We ran r2SCAN molecular dynamics on one impact of a neutral 5 eV H atom on H-terminated Si(100)-(2×1) (one H per dimer atom) (incident along the normal, aimed at a point 0.1 Å from the highest Si atom, on a line that passes 0.58 Å from H 1.4 Å above the top and 0.10 Å from Si at the top, slab at 0 K, depths below the host's highest atom, negative above it) (remark: the total energy wasn't well conserved; one trajectory, not a mean) and found that its E_k(projectile) at t = 0.3 fs is 5.01 eV, its E_k(projectile) at t = 2.3 fs is 5.02 eV, its E_k(projectile) at t = 4.4 fs is 5.04 eV, its E_k(projectile) at t = 6.4 fs is 4.98 eV, its E_k(projectile) at t = 8.7 fs is 3.56 eV and its E_k(projectile) at t = 11.5 fs is 1.29 eV.